Computed values

DFT (r2SCAN) predicts that Sn2TiGeS4Se4 (space group C2) has an electron effective mass m* of 0.89 mₑ. RPBE predicts that ordered MgS0.25Te0.75 (space group P-4m2) has an electron effective mass m* of 0.24 mₑ. DFT (r2SCAN) predicts that geikielite (MgO3Ti) (remark: doubtful) has an electron effective mass m* of 3.88 mₑ. DFT (LDA) gives Ba2LaSbO6 (space group R-3) (+1% biaxial strain in the (0001) plane) an electron effective mass m* of 0.66 mₑ. DFT (LDA) gives hexagonal La2O3 (ε_[0001] = +2%, uniaxial) (remark: doubtful) an electron effective mass m* of 1.40 mₑ. DFT (PBE) gives F6Mg2RbTl (space group P4/mmm) (remark: doubtful) an electron effective mass m* of 0.68 mₑ. revPBE predicts that MgNb2O9Sr3 (space group P-3m1) has an electron effective mass m* of 0.72 mₑ. DFT (LDA) predicts that a two-dimensional structure of SSeSn (remark: doubtful) has an electron effective mass m* of 0.32 mₑ.